Relaxed structures from a DFT study of CH2 adsorbed on Rh(111) precovered with 1.9 (EtCp) per nm²

They can include metastable forms and reference structures, such as a clean host or a free molecule. Learned potentials proposed many of the starting structures, and made any amorphous part.

A slab (C22H29Rh100), relaxed in rev-vdW-DF2 with the first 50 atoms held:
151
Lattice="13.4753 0 0 -6.7377 11.67 0 0 0 25" pbc="T T F"
Rh 0 1.556 6
Rh 2.695 1.556 6
Rh 5.39 1.556 6
Rh 8.085 1.556 6
Rh 10.78 1.556 6
Rh -1.347 3.89 6
Rh 1.348 3.89 6
Rh 4.043 3.89 6
Rh 6.738 3.89 6
Rh 9.433 3.89 6
Rh -2.695 6.224 6
Rh 0 6.224 6
Rh 2.695 6.224 6
Rh 5.39 6.224 6
Rh 8.085 6.224 6
Rh -4.043 8.558 6
Rh -1.347 8.558 6
Rh 1.348 8.558 6
Rh 4.043 8.558 6
Rh 6.738 8.558 6
Rh -5.39 10.892 6
Rh -2.695 10.892 6
Rh 0 10.892 6
Rh 2.695 10.892 6
Rh 5.39 10.892 6
Rh 1.348 0.778 8.2
Rh 4.043 0.778 8.2
Rh 6.738 0.778 8.2
Rh 9.433 0.778 8.2
Rh 12.128 0.778 8.2
Rh 0 3.112 8.2
Rh 2.695 3.112 8.2
Rh 5.39 3.112 8.2
Rh 8.085 3.112 8.2
Rh 10.78 3.112 8.2
Rh -1.347 5.446 8.2
Rh 1.348 5.446 8.2
Rh 4.043 5.446 8.2
Rh 6.738 5.446 8.2
Rh 9.433 5.446 8.2
Rh -2.695 7.78 8.2
Rh 0 7.78 8.2
Rh 2.695 7.78 8.2
Rh 5.39 7.78 8.2
Rh 8.085 7.78 8.2
Rh -4.043 10.114 8.2
Rh -1.347 10.114 8.2
Rh 1.348 10.114 8.2
Rh 4.043 10.114 8.2
Rh 6.738 10.114 8.2
Rh -2.683 9.343 10.338
Rh 5.39 0.015 10.389
Rh 8.086 0.005 10.36
Rh 13.47 0 10.36
Rh 1.351 2.341 10.372
Rh 4.057 2.325 10.374
Rh 6.732 2.335 10.374
Rh 9.425 2.328 10.358
Rh -1.349 2.355 10.379
Rh -2.689 4.661 10.37
Rh -0.002 4.668 10.376
Rh 2.694 4.663 10.371
Rh 5.402 4.666 10.382
Rh 8.076 4.669 10.373
Rh -4.04 7.006 10.376
Rh -1.341 6.995 10.373
Rh 1.335 6.997 10.365
Rh 4.035 7.007 10.379
Rh 6.732 7.012 10.366
Rh -0.001 9.348 10.356
Rh 2.71 9.322 10.377
Rh 5.388 9.331 10.376
Rh 8.082 9.323 10.389
Rh -4.048 11.662 10.353
Rh 4.052 11.667 10.36
Rh -0.007 1.534 12.507
Rh 2.691 1.54 12.521
Rh 10.769 1.548 12.513
Rh 4.016 3.898 12.508
Rh 9.443 3.892 12.502
Rh -2.721 6.204 12.501
Rh 2.699 6.233 12.508
Rh 5.382 6.21 12.507
Rh 8.087 6.222 12.511
Rh 1.327 8.564 12.518
Rh -5.397 10.919 12.499
Rh 0.013 10.886 12.501
Rh 2.678 10.9 12.502
Rh 8.086 1.539 12.583
Rh 1.344 3.867 12.611
Rh -4.045 8.543 12.58
Rh -1.33 8.568 12.601
Rh -2.712 10.908 12.617
Rh 5.381 10.902 12.611
Rh 6.74 3.901 12.69
Rh 0.001 6.24 12.676
Rh 6.739 8.55 12.678
Rh 5.368 1.556 12.779
Rh -1.364 3.873 12.757
Rh 4.013 8.563 12.757
C -2.583 9.398 13.948
H -3.564 8.803 14.315
C 7.661 1.789 14.625
C 0.815 4.152 14.637
C 5.423 10.296 14.634
C 6.274 1.282 14.747
C 7.558 3.261 14.659
C 6.172 3.631 14.738
C 0.739 5.623 14.671
C -0.641 6.024 14.72
C 6.164 8.044 14.718
C 6.606 9.41 14.672
H 2.806 0.937 14.842
C 5.359 2.39 14.84
C -0.583 3.653 14.777
C -1.461 4.798 14.751
C 4.687 8.047 14.765
C 4.23 9.414 14.777
H 10.692 1.784 14.865
H 1.464 8.572 14.867
H -2.141 9.652 14.93
H 2.614 10.816 14.938
H 8.381 3.899 14.989
H 1.57 6.241 15.012
H 7.579 9.754 15.031
H 6.063 0.287 15.147
H -0.285 1.552 15.086
H -1 6.977 15.112
H 6.76 7.213 15.101
H 8.467 1.288 15.172
H 1.595 3.646 15.216
H 5.808 4.569 15.166
H -2.475 4.802 15.155
H 4.126 7.206 15.178
H 5.446 11.229 15.208
H 3.509 3.305 15.348
C 3.022 9.952 15.507
C -0.82 2.393 15.575
C 4.12 2.456 15.7
C 3.266 1.203 15.815
C 11.201 2.023 15.822
C 1.901 8.97 15.807
H 3.857 0.332 16.139
H 10.646 2.846 16.299
H 2.253 8.117 16.41
H 1.088 9.464 16.36
H 11.121 1.143 16.477
H 2.453 1.353 16.542
H 3.395 10.38 16.46
H -0.311 2.541 16.55
H 4.473 2.742 16.712

A slab (C22H29Rh100), relaxed in rev-vdW-DF2 with the first 50 atoms held:
151
Lattice="13.4753 0 0 -6.7377 11.67 0 0 0 25" pbc="T T F"
Rh 0 1.556 6
Rh 2.695 1.556 6
Rh 5.39 1.556 6
Rh 8.085 1.556 6
Rh 10.78 1.556 6
Rh -1.347 3.89 6
Rh 1.348 3.89 6
Rh 4.043 3.89 6
Rh 6.738 3.89 6
Rh 9.433 3.89 6
Rh -2.695 6.224 6
Rh 0 6.224 6
Rh 2.695 6.224 6
Rh 5.39 6.224 6
Rh 8.085 6.224 6
Rh -4.043 8.558 6
Rh -1.347 8.558 6
Rh 1.348 8.558 6
Rh 4.043 8.558 6
Rh 6.738 8.558 6
Rh -5.39 10.892 6
Rh -2.695 10.892 6
Rh 0 10.892 6
Rh 2.695 10.892 6
Rh 5.39 10.892 6
Rh 1.348 0.778 8.2
Rh 4.043 0.778 8.2
Rh 6.738 0.778 8.2
Rh 9.433 0.778 8.2
Rh 12.128 0.778 8.2
Rh 0 3.112 8.2
Rh 2.695 3.112 8.2
Rh 5.39 3.112 8.2
Rh 8.085 3.112 8.2
Rh 10.78 3.112 8.2
Rh -1.347 5.446 8.2
Rh 1.348 5.446 8.2
Rh 4.043 5.446 8.2
Rh 6.738 5.446 8.2
Rh 9.433 5.446 8.2
Rh -2.695 7.78 8.2
Rh 0 7.78 8.2
Rh 2.695 7.78 8.2
Rh 5.39 7.78 8.2
Rh 8.085 7.78 8.2
Rh -4.043 10.114 8.2
Rh -1.347 10.114 8.2
Rh 1.348 10.114 8.2
Rh 4.043 10.114 8.2
Rh 6.738 10.114 8.2
Rh -2.686 9.339 10.339
Rh -0.004 0.008 10.374
Rh 2.694 0.003 10.37
Rh 8.091 0.004 10.365
Rh -1.333 2.323 10.371
Rh 1.346 2.333 10.372
Rh 4.032 2.328 10.361
Rh 6.734 2.345 10.379
Rh 9.435 2.347 10.372
Rh 0.013 4.664 10.373
Rh 2.683 4.673 10.38
Rh 5.391 4.657 10.373
Rh 8.085 4.666 10.374
Rh 10.771 4.655 10.376
Rh -1.356 6.997 10.352
Rh 1.346 7.016 10.366
Rh 4.044 7.011 10.378
Rh 6.741 6.995 10.358
Rh 9.422 7.002 10.384
Rh -5.384 9.336 10.373
Rh 0.006 9.334 10.379
Rh 2.697 9.333 10.377
Rh 5.374 9.324 10.384
Rh -1.342 11.666 10.359
Rh 4.035 11.667 10.362
Rh 5.372 1.539 12.524
Rh 8.086 1.537 12.508
Rh 10.777 1.55 12.512
Rh -1.359 3.894 12.5
Rh 4.05 3.9 12.507
Rh -2.672 6.208 12.498
Rh -0.015 6.237 12.514
Rh 2.691 6.215 12.507
Rh 5.375 6.235 12.504
Rh 6.734 8.549 12.517
Rh -5.418 10.877 12.503
Rh -0.005 10.924 12.501
Rh 5.393 10.905 12.508
Rh 2.711 1.551 12.604
Rh 8.082 6.224 12.601
Rh -1.342 8.533 12.61
Rh -4.061 8.558 12.59
Rh -2.692 10.911 12.621
Rh 2.699 10.909 12.614
Rh -0.006 1.546 12.706
Rh 1.35 3.907 12.698
Rh 6.71 3.878 12.695
Rh 9.441 3.889 12.73
Rh 1.326 8.558 12.684
Rh 4.052 8.565 12.757
C -2.595 9.384 13.941
H -3.612 8.831 14.31
C 8.075 5.647 14.639
C 2.664 10.312 14.64
C 0.909 1.251 14.685
C 2.276 1.834 14.662
C -0.072 2.302 14.732
C 2.061 3.306 14.679
C 7.287 3.407 14.726
C 8.764 3.381 14.743
C 0.652 3.593 14.727
C 9.249 4.739 14.746
C 6.876 4.785 14.688
C 1.881 8.072 14.726
C 1.465 9.447 14.678
C 3.357 8.049 14.767
H 6.544 8.461 14.839
C 3.84 9.406 14.781
H -2.156 9.607 14.932
H 5.91 5.147 15.048
H -2.585 6.115 14.995
H 0.496 9.808 15.029
H 5.482 10.771 14.958
H 0.74 0.24 15.067
H 6.687 2.588 15.127
H 2.831 3.984 15.056
H 0.22 4.508 15.137
H 1.272 7.253 15.113
H -1.074 2.195 15.154
H 9.323 2.538 15.157
H 8.081 6.594 15.192
H 3.906 7.199 15.177
H 2.659 11.252 15.208
H 4.313 1.695 15.334
H -2.181 4.419 15.293
H 3.429 0.171 15.379
C -2.967 5.176 15.449
C 5.061 9.906 15.515
C 3.333 1.25 15.582
C 6.154 8.885 15.789
H 7.003 9.347 16.315
H 5.787 8.046 16.401
H 4.702 10.326 16.477
C 10.276 5.394 16.953
C 3.007 1.485 17.065
H 9.524 6.176 17.132
H 2.044 1.025 17.337
H 2.941 2.559 17.296
H 9.922 4.468 17.432
H -2.266 5.701 17.448
H 3.784 1.047 17.71

A slab (C22H29Rh100), relaxed in rev-vdW-DF2 with the first 50 atoms held:
151
Lattice="13.4753 0 0 -6.7377 11.67 0 0 0 25" pbc="T T F"
Rh 0 1.556 6
Rh 2.695 1.556 6
Rh 5.39 1.556 6
Rh 8.085 1.556 6
Rh 10.78 1.556 6
Rh -1.347 3.89 6
Rh 1.348 3.89 6
Rh 4.043 3.89 6
Rh 6.738 3.89 6
Rh 9.433 3.89 6
Rh -2.695 6.224 6
Rh 0 6.224 6
Rh 2.695 6.224 6
Rh 5.39 6.224 6
Rh 8.085 6.224 6
Rh -4.043 8.558 6
Rh -1.347 8.558 6
Rh 1.348 8.558 6
Rh 4.043 8.558 6
Rh 6.738 8.558 6
Rh -5.39 10.892 6
Rh -2.695 10.892 6
Rh 0 10.892 6
Rh 2.695 10.892 6
Rh 5.39 10.892 6
Rh 1.348 0.778 8.2
Rh 4.043 0.778 8.2
Rh 6.738 0.778 8.2
Rh 9.433 0.778 8.2
Rh 12.128 0.778 8.2
Rh 0 3.112 8.2
Rh 2.695 3.112 8.2
Rh 5.39 3.112 8.2
Rh 8.085 3.112 8.2
Rh 10.78 3.112 8.2
Rh -1.347 5.446 8.2
Rh 1.348 5.446 8.2
Rh 4.043 5.446 8.2
Rh 6.738 5.446 8.2
Rh 9.433 5.446 8.2
Rh -2.695 7.78 8.2
Rh 0 7.78 8.2
Rh 2.695 7.78 8.2
Rh 5.39 7.78 8.2
Rh 8.085 7.78 8.2
Rh -4.043 10.114 8.2
Rh -1.347 10.114 8.2
Rh 1.348 10.114 8.2
Rh 4.043 10.114 8.2
Rh 6.738 10.114 8.2
Rh 8.085 0.004 10.347
Rh -2.681 9.335 10.337
Rh -1.339 2.334 10.362
Rh 1.339 2.333 10.367
Rh 4.032 2.33 10.351
Rh 9.437 2.344 10.364
Rh 6.736 2.356 10.377
Rh -0.002 4.689 10.384
Rh 2.694 4.675 10.366
Rh 5.4 4.664 10.365
Rh 8.081 4.672 10.375
Rh 10.774 4.671 10.358
Rh -1.344 6.991 10.382
Rh 1.342 7.002 10.375
Rh 4.042 6.997 10.37
Rh 6.747 7.005 10.377
Rh 9.425 7.007 10.39
Rh -5.385 9.338 10.384
Rh 0.009 9.324 10.379
Rh 2.686 9.329 10.362
Rh 5.384 9.343 10.38
Rh -4.057 11.655 10.377
Rh -1.345 11.663 10.357
Rh 4.06 11.66 10.374
Rh 6.736 11.666 10.375
Rh 5.37 1.546 12.527
Rh 8.075 1.536 12.504
Rh 2.717 1.569 12.514
Rh 10.756 1.573 12.505
Rh -1.363 3.889 12.518
Rh 1.344 3.868 12.511
Rh 4.035 3.878 12.512
Rh -2.683 6.201 12.502
Rh 5.363 6.226 12.506
Rh 4.046 8.571 12.508
Rh 6.717 8.551 12.504
Rh 0.022 10.924 12.507
Rh 2.679 10.899 12.511
Rh -0.013 1.573 12.608
Rh 9.425 3.874 12.609
Rh 2.696 6.197 12.595
Rh -4.046 8.563 12.556
Rh -1.358 8.571 12.577
Rh -2.687 10.921 12.607
Rh 6.719 3.869 12.744
Rh 8.08 6.236 12.685
Rh 1.353 8.573 12.674
Rh -5.413 10.908 12.679
Rh -0.008 6.215 12.774
Rh 5.349 10.909 12.756
C -2.561 9.428 13.955
H -3.518 8.835 14.321
C -0.008 0.989 14.638
C 8.914 4.192 14.638
C 2.234 6.466 14.634
C 1.177 0.107 14.679
C 8.767 5.664 14.673
C 7.368 5.994 14.717
C 2.162 7.938 14.659
C 0.784 8.344 14.727
C -6.002 10.411 14.723
C 12.276 0.104 14.778
C 7.539 3.631 14.771
C 6.607 4.729 14.756
C 0.837 5.973 14.795
C -0.036 7.117 14.781
C 6 10.41 14.77
H 7.84 1.506 14.908
H 10.622 1.472 14.946
H 5.309 1.824 14.888
H -1.407 4.153 14.902
H -2.095 9.707 14.92
H 2.793 10.874 14.904
H 2.152 0.45 15.032
H 9.564 6.319 15.033
H 3 8.555 14.984
H 1.094 3.859 15.065
H 6.959 6.928 15.108
H 0.438 9.297 15.133
H -5.412 9.581 15.113
H 0.01 1.925 15.205
H 9.721 3.728 15.219
H 5.594 4.677 15.158
H 3.038 5.958 15.183
H -1.042 7.122 15.201
H 5.442 9.567 15.183
C 11.063 0.623 15.515
C 7.35 2.318 15.492
C 0.589 4.706 15.577
C 5.917 1.918 15.812
C -0.87 4.367 15.849
C 3.244 11.274 15.837
H 5.89 0.943 16.321
H -1.394 5.197 16.349
H 9.172 0.063 16.422
H 7.93 2.388 16.435
H 3.643 10.427 16.416
H 11.436 1.069 16.459
H 5.42 2.658 16.458
H -0.957 3.482 16.496
H 1.122 4.825 16.543

A slab (C22H29Rh100), relaxed in rev-vdW-DF2 with the first 50 atoms held:
151
Lattice="13.4753 0 0 -6.7377 11.67 0 0 0 25" pbc="T T F"
Rh 0 1.556 6
Rh 2.695 1.556 6
Rh 5.39 1.556 6
Rh 8.085 1.556 6
Rh 10.78 1.556 6
Rh -1.347 3.89 6
Rh 1.348 3.89 6
Rh 4.043 3.89 6
Rh 6.738 3.89 6
Rh 9.433 3.89 6
Rh -2.695 6.224 6
Rh 0 6.224 6
Rh 2.695 6.224 6
Rh 5.39 6.224 6
Rh 8.085 6.224 6
Rh -4.043 8.558 6
Rh -1.347 8.558 6
Rh 1.348 8.558 6
Rh 4.043 8.558 6
Rh 6.738 8.558 6
Rh -5.39 10.892 6
Rh -2.695 10.892 6
Rh 0 10.892 6
Rh 2.695 10.892 6
Rh 5.39 10.892 6
Rh 1.348 0.778 8.2
Rh 4.043 0.778 8.2
Rh 6.738 0.778 8.2
Rh 9.433 0.778 8.2
Rh 12.128 0.778 8.2
Rh 0 3.112 8.2
Rh 2.695 3.112 8.2
Rh 5.39 3.112 8.2
Rh 8.085 3.112 8.2
Rh 10.78 3.112 8.2
Rh -1.347 5.446 8.2
Rh 1.348 5.446 8.2
Rh 4.043 5.446 8.2
Rh 6.738 5.446 8.2
Rh 9.433 5.446 8.2
Rh -2.695 7.78 8.2
Rh 0 7.78 8.2
Rh 2.695 7.78 8.2
Rh 5.39 7.78 8.2
Rh 8.085 7.78 8.2
Rh -4.043 10.114 8.2
Rh -1.347 10.114 8.2
Rh 1.348 10.114 8.2
Rh 4.043 10.114 8.2
Rh 6.738 10.114 8.2
Rh 2.709 0.007 10.344
Rh 1.349 2.334 10.345
Rh -2.692 9.332 10.342
Rh 10.767 0.011 10.365
Rh 4.05 2.345 10.386
Rh 6.749 2.328 10.362
Rh 9.432 2.329 10.383
Rh 12.117 2.338 10.376
Rh -0.012 4.659 10.371
Rh 2.703 4.668 10.368
Rh 5.386 4.673 10.385
Rh 8.091 4.661 10.363
Rh 10.78 4.663 10.376
Rh -4.029 6.986 10.378
Rh -1.355 6.995 10.371
Rh 1.346 7.001 10.369
Rh 4.046 6.998 10.371
Rh 6.727 7.009 10.417
Rh -5.387 9.338 10.358
Rh 0.002 9.344 10.373
Rh 2.7 9.349 10.373
Rh 5.386 9.343 10.354
Rh -1.328 11.66 10.379
Rh 1.353 11.668 10.379
Rh 6.737 11.666 10.358
Rh 2.675 1.52 12.52
Rh 5.368 1.546 12.502
Rh 10.824 1.521 12.498
Rh 0.027 1.576 12.521
Rh 1.338 3.861 12.507
Rh 6.754 3.866 12.512
Rh 0.015 6.233 12.499
Rh 8.083 6.225 12.498
Rh 1.342 8.532 12.5
Rh -4.003 8.554 12.515
Rh -1.361 8.562 12.516
Rh 4.025 8.553 12.51
Rh -2.72 10.874 12.513
Rh 8.062 1.554 12.609
Rh 9.42 3.898 12.61
Rh 2.676 6.22 12.593
Rh 6.75 8.528 12.584
Rh -5.376 10.884 12.62
Rh 5.41 10.877 12.618
Rh -1.337 3.868 12.686
Rh 4.026 3.854 12.706
Rh 5.397 6.22 12.707
Rh -0.018 10.875 12.749
Rh 2.721 10.883 12.673
Rh -2.69 6.233 12.755
C 6.754 10.243 13.981
H 6.77 9.11 14.337
C 8.065 0.961 14.638
C 9.928 4.189 14.641
C 3.115 5.963 14.65
C 9.29 0.135 14.666
C 11.259 3.546 14.674
C 4.709 4.182 14.732
C 3.306 4.489 14.681
C -1.203 4.564 14.721
C 5.451 5.459 14.732
C 4.491 6.526 14.681
C 2.183 10.418 14.713
C 6.92 0.017 14.777
C 10.169 5.654 14.781
C -1.883 5.875 14.762
C 0.709 10.346 14.755
H 5.162 1.242 14.905
H 8.218 6.536 14.916
H -3.663 8.491 14.9
H -2.424 10.536 14.922
H 10.251 0.513 15.022
H 11.413 2.526 15.03
H 6.764 10.774 14.95
H 2.528 3.819 15.057
H -0.201 4.409 15.125
H 4.685 7.534 15.06
H 2.822 9.629 15.115
H 8.034 1.893 15.217
H 5.127 3.276 15.168
H 9.106 3.748 15.219
H 6.447 5.542 15.167
H -1.398 6.765 15.166
H 0.183 9.478 15.156
H 1.077 6.135 15.308
H 1.961 7.653 15.305
C 5.674 0.46 15.507
C 9.157 6.506 15.509
C 2.056 6.582 15.545
C -3.894 7.931 15.829
C -2.067 11.038 15.843
H -4.698 8.473 16.349
H -2.948 11.458 16.35
H 6.005 0.963 16.438
H 8.903 5.974 16.448
H -2.996 7.957 16.465
H -1.628 10.267 16.496
C 2.367 6.403 17.039
H 2.433 5.338 17.306
H 3.326 6.874 17.304
H 1.582 6.861 17.66

A slab (C21H27Rh100), relaxed in rev-vdW-DF2 with the first 50 atoms held:
148
Lattice="13.4753 0 0 -6.7377 11.67 0 0 0 25" pbc="T T F"
Rh 0 1.556 6
Rh 2.695 1.556 6
Rh 5.39 1.556 6
Rh 8.085 1.556 6
Rh 10.78 1.556 6
Rh -1.347 3.89 6
Rh 1.348 3.89 6
Rh 4.043 3.89 6
Rh 6.738 3.89 6
Rh 9.433 3.89 6
Rh -2.695 6.224 6
Rh 0 6.224 6
Rh 2.695 6.224 6
Rh 5.39 6.224 6
Rh 8.085 6.224 6
Rh -4.043 8.558 6
Rh -1.347 8.558 6
Rh 1.348 8.558 6
Rh 4.043 8.558 6
Rh 6.738 8.558 6
Rh -5.39 10.892 6
Rh -2.695 10.892 6
Rh 0 10.892 6
Rh 2.695 10.892 6
Rh 5.39 10.892 6
Rh 1.348 0.778 8.2
Rh 4.043 0.778 8.2
Rh 6.738 0.778 8.2
Rh 9.433 0.778 8.2
Rh 12.128 0.778 8.2
Rh 0 3.112 8.2
Rh 2.695 3.112 8.2
Rh 5.39 3.112 8.2
Rh 8.085 3.112 8.2
Rh 10.78 3.112 8.2
Rh -1.347 5.446 8.2
Rh 1.348 5.446 8.2
Rh 4.043 5.446 8.2
Rh 6.738 5.446 8.2
Rh 9.433 5.446 8.2
Rh -2.695 7.78 8.2
Rh 0 7.78 8.2
Rh 2.695 7.78 8.2
Rh 5.39 7.78 8.2
Rh 8.085 7.78 8.2
Rh -4.043 10.114 8.2
Rh -1.347 10.114 8.2
Rh 1.348 10.114 8.2
Rh 4.043 10.114 8.2
Rh 6.738 10.114 8.2
Rh 2.693 0.011 10.363
Rh 5.398 0.003 10.356
Rh 8.094 0.005 10.369
Rh 13.466 0.01 10.377
Rh -1.335 2.324 10.374
Rh 1.345 2.336 10.369
Rh 4.034 2.333 10.361
Rh 6.738 2.349 10.376
Rh 9.436 2.344 10.375
Rh 0.014 4.66 10.373
Rh 2.685 4.674 10.382
Rh 5.393 4.659 10.376
Rh 8.087 4.665 10.376
Rh 10.772 4.651 10.384
Rh -1.349 6.993 10.352
Rh 1.352 7.014 10.366
Rh 4.047 7.011 10.38
Rh 6.741 6.994 10.359
Rh 9.424 6.992 10.365
Rh -2.695 9.334 10.354
Rh 0.014 9.329 10.369
Rh 2.698 9.334 10.376
Rh 5.373 9.326 10.384
Rh 8.08 9.341 10.354
Rh 4.037 11.668 10.365
Rh 5.376 1.541 12.515
Rh 8.083 1.534 12.51
Rh 10.777 1.55 12.516
Rh -1.358 3.897 12.505
Rh 4.054 3.899 12.509
Rh -2.672 6.248 12.508
Rh -0.014 6.233 12.512
Rh 2.692 6.215 12.51
Rh 5.381 6.238 12.506
Rh -4.041 8.569 12.526
Rh -1.366 8.554 12.518
Rh 6.751 8.551 12.518
Rh -5.387 10.859 12.509
Rh -2.693 10.883 12.52
Rh -0.032 10.905 12.508
Rh 5.399 10.901 12.512
Rh 2.709 1.545 12.591
Rh 8.096 6.239 12.607
Rh 2.695 10.907 12.613
Rh -0.004 1.542 12.703
Rh 1.353 3.903 12.703
Rh 6.718 3.885 12.695
Rh 9.446 3.896 12.728
Rh 1.322 8.557 12.683
Rh 4.054 8.565 12.755
C 2.293 1.803 14.649
C 8.086 5.648 14.642
C 2.655 10.312 14.639
C 0.923 1.227 14.679
C -0.051 2.283 14.737
C 2.086 3.275 14.68
C 7.295 3.409 14.726
C 8.771 3.382 14.743
C 0.679 3.569 14.736
C 9.258 4.738 14.748
C 6.885 4.788 14.689
C 1.878 8.071 14.722
C 1.458 9.445 14.677
C 3.355 8.051 14.765
H 6.541 8.466 14.844
C 3.833 9.41 14.78
H -2.582 6.119 14.998
H 0.488 9.802 15.029
H 5.475 10.776 14.957
H 0.751 0.215 15.055
H 6.694 2.59 15.125
H 2.862 3.948 15.055
H 5.92 5.15 15.05
H 1.273 7.25 15.11
H -1.052 2.178 15.161
H 9.33 2.536 15.153
H 0.254 4.484 15.155
H 8.095 6.594 15.196
H 3.905 7.203 15.176
H 2.649 11.254 15.205
H 3.462 0.117 15.294
H 4.338 1.649 15.289
H -2.167 4.422 15.28
C -2.955 5.174 15.447
C 3.363 1.191 15.535
C 5.054 9.911 15.515
C 6.147 8.89 15.792
H 6.994 9.354 16.32
H 5.778 8.052 16.404
H 4.694 10.333 16.476
C 3.058 1.37 17.03
C 10.296 5.379 16.953
H 9.544 6.159 17.142
H 2.103 0.893 17.299
H 2.987 2.436 17.297
H 9.946 4.449 17.427
H -2.244 5.684 17.445
H 3.848 0.918 17.646
